Computed values

* Nb2CN (space group P-6m2), As substituting for N (site 2 of 2), 1 in 12: OFR2 density of states within about 0.4 eV of the Fermi level 0.519 states/eV per atom
* Hf5ZrC3N3 (space group P3m1), neutral H interstitial, 36-atom cell: r2SCAN+SOC density of states within about 0.4 eV of the Fermi level 0.206 states/eV per atom